Computed values

Calculations on the 12 O atoms (those within 4 Å of the defect) at an O vacancy holding one H (charge +1; as H on metal; the missing O was bonded to 2 In and 2 Zn; nearest metals In at 2.2 Å, Zn at 2.3 Å, Zn at 3.2 Å, In at 3.3 Å and Ga at 3.5 Å) in low-density amorphous InGaZnO4 (5.24 g/cm³) with DFT (r2SCAN) (remark: not checked against measurements; a learned potential made the glass; includes a lasting rearrangement of the glass; without the cell's charged background, about 0.2 eV higher per unit of positive charge) yield a mean initial-state O 1s binding-energy shift (relative to the same atoms without the defect) of -0.02 eV.